Computed values

Task: estimate the DFT (PBEsol) result for Pt3Bi4Te2 (P31m).
Answer: K0 53 GPa